Within PBEsol on rescaled r2SCAN geometries, an extra H atom in amorphous MoN (in one cell, at the highest saddle of the easiest endless path, with nearby atoms N 1.63, Mo 1.76, Mo 1.95, Mo 2.18 Å away, without zero-point energy) (remark: not checked against measurements; for H in metallic glasses such barriers are mostly above the measured ones; a learned potential made the glass) is found to have a permeation activation energy (per atom, referenced to gas-phase H₂) of 0.86 eV and a diffusion barrier of 1.30 eV.
an added oxygen atom in amorphous W₂C (averaged over structural models, ZPE neglected) was studied in RPBE on rescaled r2SCAN geometries (remark: not checked against measurements; an unconverged hop may be higher; for H in metallic glasses such barriers are mostly above the measured ones; a learned potential made the glass), where its permeation activation energy (per atom, referenced to gas-phase triplet O₂) equals 0.74 eV and its diffusion barrier equals 2.27 eV.
Within PBEsol on rescaled r2SCAN geometries, an added fluorine atom in amorphous W₂N (in one cell, at the highest saddle of the easiest endless path, with nearby atoms W 2.06, W 2.08, W 2.26, W 2.51 Å away, without zero-point energy) (remark: not checked against measurements; a cell of the glass isn't fully settled; for H in metallic glasses such barriers are mostly above the measured ones; a learned potential made the glass) is found to have a permeation activation energy (per atom, referenced to gas-phase F₂) of -0.14 eV.
Within DFT (r2SCAN), an added oxygen atom in amorphous MoN (in one cell, at the highest saddle of the easiest endless path, with nearby atoms Mo 1.99, Mo 2.11, Mo 2.12, Mo 2.17 Å away, without zero-point energy) (remark: not checked against measurements; an unconverged hop may be higher; for H in metallic glasses such barriers are mostly above the measured ones; a learned potential made the glass) is found to have a permeation activation energy (per atom, referenced to gas-phase triplet O₂) of -0.56 eV.
an added hydrogen atom in amorphous Ti₄₂Si₈N₅₀ (one structural model, bottleneck (highest saddle) of the easiest percolating pathway, distances to Ti: 1.84, 2.00, 2.14 Å, zero-point energy neglected) was studied in PBEsol on rescaled r2SCAN geometries (remark: not checked against measurements; for H in metallic glasses such barriers are mostly above the measured ones; a learned potential made the glass), where its permeation activation energy (per atom, referenced to gas-phase H₂) equals 1.06 eV and its diffusion barrier equals 1.84 eV.
an extra N atom in amorphous WSi2 (in one cell, at the highest saddle of the easiest endless path, with nearby atoms Si 1.75, Si 1.77, W 1.98 Å away, without zero-point energy) was studied in RPBE on rescaled r2SCAN geometries (remark: not checked against measurements; for H in metallic glasses such barriers are mostly above the measured ones; a learned potential made the glass), where its permeation activation energy (per atom, referenced to gas-phase N₂) equals 1.75 eV and its diffusion barrier equals 2.11 eV.
Within DFT (r2SCAN), an added chlorine atom in amorphous Ti₃₅Si₂₂N₄₃ (in one cell, at the highest saddle of the easiest endless path, with nearby atoms Ti 2.37, Ti 2.38, N 2.42, N 2.42, Ti 2.44, N 2.49, Ti 2.55 Å away, without zero-point energy) (remark: not checked against measurements; for H in metallic glasses such barriers are mostly above the measured ones; a learned potential made the glass) is found to have a permeation activation energy (per atom, referenced to gas-phase Cl₂) of 2.96 eV.
an added hydrogen atom in amorphous Ti₆₀Ni₄₀ (in one cell, at the highest saddle of the easiest endless path, with nearby atoms Ni 1.59, Ti 1.87, Ti 1.97, Ti 1.97 Å away, without zero-point energy) was studied in RPBE on rescaled r2SCAN geometries (remark: the same calculation in r2SCAN missed its lab check on diffusion barriers; for H in metallic glasses such barriers are mostly above the measured ones; a learned potential made the glass), where its permeation activation energy (per atom, referenced to gas-phase H₂) equals 0.02 eV and its diffusion barrier equals 0.58 eV.
an added fluorine atom in amorphous Ti₃₅Si₂₂N₄₃ (in one cell, at the highest saddle of the easiest endless path, with nearby atoms Si 1.76, Ti 2.27, Ti 2.50, Ti 2.73 Å away, without zero-point energy) was studied in PBEsol on rescaled r2SCAN geometries (remark: not checked against measurements; for H in metallic glasses such barriers are mostly above the measured ones; a learned potential made the glass), where its permeation activation energy (per atom, referenced to gas-phase F₂) equals -1.51 eV and its diffusion barrier equals 2.50 eV.
an added carbon atom in amorphous WSi₂ (in one cell, at the highest saddle of the easiest endless path, with nearby atoms Si 1.84, Si 1.85, Si 1.89, Si 2.33, W 2.58 Å away, without zero-point energy) was studied in PBEsol on rescaled r2SCAN geometries (remark: not checked against measurements; for H in metallic glasses such barriers are mostly above the measured ones; a learned potential made the glass), where its activation energy of permeation (per atom, from diamond) equals 2.36 eV and its diffusion barrier equals 2.16 eV.
an extra H atom in amorphous WN (in one cell, at the highest saddle of the easiest endless path, with nearby atoms N 1.42, W 1.83, W 2.03 Å away, without zero-point energy) was studied in PBEsol on rescaled r2SCAN geometries (remark: not checked against measurements; for H in metallic glasses such barriers are mostly above the measured ones; a learned potential made the glass), where its permeation activation energy (per atom, referenced to gas-phase H₂) equals 0.61 eV and its diffusion barrier equals 1.06 eV.
an added oxygen atom in amorphous TaC (one structural model, bottleneck (highest saddle) of the easiest percolating pathway, distances to Ta: 1.96, 1.99, 2.05 Å, zero-point energy neglected) was studied in PBEsol on rescaled r2SCAN geometries (remark: not checked against measurements; for H in metallic glasses such barriers are mostly above the measured ones; a learned potential made the glass), where its permeation activation energy (per atom, referenced to gas-phase triplet O₂) equals -0.63 eV and its diffusion barrier equals 2.98 eV.